Q: What does ωB97M-V//r2SCAN+rVV10 give for the reaction O-H* + IMe → O* and (IMe·H)* (IMe = 1,3-dimethylimidazol-2-ylidene) on amorphous SiO2 with a methylated surface, used as a model of SiOCH, having 2.8 Si-CH3 and 1.4 OH per square nanometer (1.45 nm² cell) (remark: r2SCAN+rVV10 missed its lab check on barriers; one patch of a glass that a learned potential made; the slab may have a lower form)?
A: The activation barrier (from the adsorbed state) is 0.04 eV and the transition-state energy (relative to the separated reactants) is -1.15 eV.

Q: What does HSE06-D3(BJ)//r2SCAN+rVV10 give for the etch step (*Si)SiF3 + HCl(g) → *SiH + SiClF3(g) (HCl breaking the last Si-Si back bond) on Si(111) with a monolayer of H (one on each outermost Si atom) (1.15 nm² cell) (remark: r2SCAN+rVV10 missed its lab check on barriers)?
A: The activation barrier (from the adsorbed state) is 1.77 eV, the transition-state energy (relative to the separated reactants) is 1.56 eV, the reverse barrier (from the adsorbed products) is 2.30 eV and the overall barrier (largest rise from any state to a later one, desorption included) is 1.77 eV.